Simulation summary

SrTeF6 (No. 12)
functional: DFT (r2SCAN)
formation energy: -2.88 eV/atom

CaMg3CuSe5 (No. 44)
functional: DFT (LDA)
remark: doubtful: it includes the strain energy of another functional's geometry
formation energy: -1.12 eV/atom

In4PbGe3Te4 (No. 6)
functional: vdW-DF3-opt1
remark: doubtful: it includes the strain energy of another functional's geometry
formation energy: -0.12 eV/atom

Sr2RuGa3 (P63/mmc)
functional: r²SCAN+rVV10
formation energy: -0.42 eV/atom

Ti2SnS6 (No. 162)
functional: DFT (LDA)
formation energy: -1.11 eV/atom

ordered Sn0.6Si0.4 (No. 44)
functional: PET-OMAD-S (machine-learned potential)
formation energy: 0.11 eV/atom

Sn2TiO4 (P42/mbc)
functional: SevenNet-0 (machine-learned potential)
formation energy: -2.09 eV/atom

TaRu2In (Fm-3m)
functional: BEEF-vdW
formation energy: -0.32 eV/atom

TaMoW2Se8 (No. 25)
functional: DFT (LDA)
remark: doubtful: it includes the strain energy of another functional's geometry
formation energy: -0.68 eV/atom

Sn3Si6C (No. 44)
functional: DFT (r2SCAN)
formation energy: 0.37 eV/atom

TiSbSe4 (No. 12)
functional: r²SCAN-L
remark: doubtful: it includes the strain energy of another functional's geometry
formation energy: -0.69 eV/atom

Ag3Ga2 (No. 148)
functional: PET-MAD-S 1.6 (machine-learned potential)
formation energy: 0.08 eV/atom

Ti3B3N (No. 63)
functional: r²SCAN+D3(BJ)-ATM
formation energy: -1.33 eV/atom

ordered ZnS0.6Se0.4 (No. 5)
functional: DFT (PBEsol)
formation energy: -0.76 eV/atom

BaCu2Sb2Se6 (No. 2)
functional: DFT (PBEsol)
formation energy: -0.45 eV/atom

SnWMoSe6 (No. 8)
functional: rev-vdW-DF2
formation energy: -0.35 eV/atom

Ag4Al2Ga (No. 6)
functional: hybrid DFT (HSE06)
formation energy: -0.02 eV/atom

AgCuGa2Te3Se (No. 1)
functional: DFT (r2SCAN)
formation energy: -0.38 eV/atom

BaCaGe (No. 62)
functional: WC
formation energy: -0.73 eV/atom

Sc8ZrN6 (No. 148)
functional: r²SCAN+SOC
remark: doubtful: it includes the strain energy of another functional's geometry
formation energy: -1.75 eV/atom

Zr2IrZn (No. 11)
functional: DFT (r2SCAN)
formation energy: -0.71 eV/atom

Ba4AsSe2 (No. 63)
functional: DFT (PBEsol)
formation energy: -1.52 eV/atom

ordered BaTe0.25Se0.75 (No. 229)
functional: DFT (PBEsol)
formation energy: -1.84 eV/atom

CaRhSi (P4/nmm)
functional: MACE-MPA-0 (machine-learned potential)
formation energy: -0.86 eV/atom

Nb2TiSe6 (No. 12)
functional: r²SCAN+rVV10
formation energy: -1.07 eV/atom

LTO La2NiO4
functional: N12
remark: doubtful: it includes the strain energy of another functional's geometry
formation energy: -2.62 eV/atom

Ga5N2P2Sb (R3m)
functional: DFT (PBEsol)
formation energy: -0.08 eV/atom

Nb3VRh4In2 (No. 38)
functional: OFR2
remark: doubtful: it includes the strain energy of another functional's geometry
formation energy: -0.35 eV/atom

Hf4NiAl (No. 124)
functional: PET-OMat-S (machine-learned potential)
formation energy: -0.29 eV/atom

In2BiS4 (No. 74)
functional: DFT (r2SCAN)
formation energy: -0.54 eV/atom

La4RhPd (P4/mcc)
functional: SevenNet-l3i5 (machine-learned potential)
formation energy: -0.55 eV/atom

Co2RuNiCu3 (No. 38)
functional: DFT (r2SCAN)
remark: doubtful
formation energy: 0.13 eV/atom